Calculated properties

bare W(110) surface, surface W atom (bonded to 10 W, and to S of the adsorbate; level with the adsorbate-free surface's top heavy atom; one of 2 alike) beside reacted MeSH (split into CH3S (on W) and H (on W)), coverage 0.88 per nm²; r2SCAN ΔSCF on r2SCAN+rVV10 geometries (remark: its lab check passed, but had no case like this; other products may be lower); core-level W 4f7/2 binding energy (from the Fermi level, calibrated to one measured line): 31.18 eV; core-level W 4f7/2 binding-energy shift (relative to the substrate's own line): -0.21 eV; initial-state part of the W 4f7/2 shift (relative to the substrate's own line): -0.04 eV; final-state (screening) part of the W 4f7/2 shift (relative to the substrate's own line): -0.17 eV